First-principles data

formula & space group & case & measured & functional & remark & result \\
\hline
CoF₆KNa₂ & Fm3̄m, #225 & - & - & SevenNet-0 (machine-learned potential) & doubtful: the cell and its end members may not have kept one structure & excess enthalpy over a mechanical mixture of Fm3̄m K₃CoF₆ and Fm3̄m Na₃CoF₆ 110.0 meV atom⁻¹ \\
C₂ScTa & R3̄m, #166 & Pb substitutional on Ta, 1/7 substitution & - & GGA-PBEsol & - & electronic DOS in a window of about ±0.4 eV centered on the Fermi energy 0.243 states/eV per atom \\
Hf₂Si & I4/mcm, #140 & - & formation enthalpy -190 kJ/mol, or -0.65 eV/atom (298 K) & WC & doubtful: it includes the strain energy of another functional's geometry & heat of formation -0.79 eV atom⁻¹ \\
BeCo2Si & Fm-3m & - & - & GGA-PBE & doubtful & electronic DOS in a window of about ±0.4 eV centered on the Fermi energy 0.400 states/eV per atom \\
α-AlHO₂ & - & (010) surface plane, film thickness 7.1 Å & - & r²SCAN & - & calculated band gap Eg 4.60 eV \\
S₃SeTe₂Zn₆ & Pmm2, #25 & neutral S-site vacancy (site 1 of 3), relative to the pure elements, supercell of 24 atoms & - & MACE-MPA-0+D3(BJ) (machine-learned potential) & - & formation energy 3.44 eV \\
NiRu & P4/mmm, #123 & - & - & LDA & - & electronic DOS in a window of about ±0.2 eV centered on the Fermi energy 1.389 states/eV per atom; ⟨vF⟩ 3.668 10⁵ m/s \\
O₂PbSn & P4/nmm, #129 & two-dimensional (2D) nanosheet, 2-layer & - & r²SCAN & - & calculated band gap Eg 2.02 eV \\
InAlSb2 & R3m & - & - & GGA-PBE & - & calculated band gap Eg 0.47 eV \\
CN₃Ti₄ & Cmmm, #65 & neutral O interstitial, 32-atom supercell & - & r²SCAN & - & electronic DOS in a window of about ±0.4 eV centered on the Fermi energy 0.333 states/eV per atom \\
γ-In₂Se₃ & P6₁, #169 & neutral Cu interstitial, 30-atom supercell & undoped In2Se3 (γ, P61): band gap 1.81 eV & GGA-PBE & - & calculated largest gap near EF 0.441 eV; calculated ε(lowest unoccupied) − ε(highest occupied) 0.000 eV \\
CoHfNiSi₂ & I4̄m2, #119 & (100) surface plane, film thickness 7.4 Å & - & RPBE & - & work function φ 4.08 eV \\
spinel CdIn₂O₄ & Fd3̄m, #227 & - & - & GGA-PBEsol & - & heat of formation -1.53 eV atom⁻¹ \\
BaSrTiZrO6 & F-43m & N substituting for O, 8.33% N & - & GGA-PBEsol & doubtful & maximum site-projected spin moment 0.458 Bohr magnetons \\
C₂HfSi & R3m, #160 & (112̄0) surface plane, film thickness 6.6 Å & - & GGA-PBEsol & - & conduction band minimum below the vacuum level 2.99 eV \\
C₄MoSi₃ & P3m1, #156 & neutral C-site vacancy (site 3 of 4), relative to the pure elements, supercell of 32 atoms & - & rev-vdW-DF2 & doubtful: it includes the strain energy of another functional's geometry & formation energy 1.49 eV \\
PtS₂Se₄Sn₂ & Cm, #8 & two-dimensional (2D) nanosheet, 1-layer-thick film & - & GGA-PBE & - & IP 5.69 eV \\
Co4Cu3Al7 & P3m1 & - & - & r²SCAN & - & electronic DOS in a window of about ±0.4 eV centered on the Fermi energy 0.433 states/eV per atom; electron spin polarization in an energy window around EF -28.19 %; maximum site-projected spin moment 1.532 Bohr magnetons \\
AsGa & - & (110) slab, thickness of about 10 Å, with substitution of the outermost As by Sb & - & r²SCAN+rVV10 & - & IP 4.66 eV \\
AlInN₄Sc₂ & Pmm2, #25 & Sn substitutional on Al, 1/4 substitution & - & LDA & doubtful: it includes the strain energy of another functional's geometry & substitutional energy 3.45 eV \\
CdMg₃O₄ & P4/mmm, #123 & at a (001) biaxial strain of -2% & - & GGA-PBEsol & - & cell length a 4.308 Å; lattice constant c 4.470 Å \\
hexagonal Br₃CdCs & - & (101̄0) surface plane, film thickness 13.2 Å & - & PET-OMat-S (machine-learned potential) & - & surface energy per unit area 0.05 J m-2 \\
Bi₂O₆PbTi & R3, #146 & neutral Li interstitial, relative to the pure elements, supercell of 30 atoms & - & rSCAN & doubtful: it includes the strain energy of another functional's geometry & formation energy -0.72 eV \\
wurtzite CdS & P63mc & (11-20) surface, 6.2 Å film & - & PBE+D3 & doubtful: it includes the strain energy of another functional's geometry & surface energy per unit area 0.56 J m-2 \\
In3GaO6 & R3 & - & - & GGA-PBE & - & average volume per atom 12.4 Å³ per atom \\
fluorite-type Al₂Pt & - & (111) surface plane, film thickness 3.4 Å & - & revPBE & doubtful & electronic DOS in a window of about ±0.2 eV centered on the Fermi energy 0.559 states/eV per atom \\
CSi₂ & C222₁, #20 & (010) surface plane, film thickness 11.0 Å & - & r²SCAN & doubtful: it includes the strain energy of another functional's geometry & surface energy per unit area 1.54 J m-2 \\
FPSrZn & P4/nmm, #129 & (100) surface plane, film thickness 4.0 Å & - & PBE0@PBE & - & calculated band gap Eg 2.81 eV \\
Ge₃PdPt₅ & Amm2, #38 & (010) surface plane, film thickness 11.6 Å & - & GGA-PBE & doubtful: it includes the strain energy of another functional's geometry & surface energy per unit area 1.26 J m-2 \\
HfS₅Se₅Ti₄ & P3m1, #156 & As substitutional on S (site 3 of 5), x_As = 6.67% & - & r²SCAN+D3(BJ) & - & cell length a 3.523 Å; lattice constant c 29.21 Å; mean dopant–neighbour distance over the 3 closest atoms 2.519 Å; ΔV_atom/V_atom -0.608 % \\
Sr2HfTiO6 & I4/m & - & - & GGA-PBE & doubtful & mh* (harmonic average over directions) 1.660 m₀ \\
hcp Ru & - & neutral B interstitial, relative to the pure elements, supercell of 36 atoms & - & GGA-PBE & - & formation energy 1.10 eV \\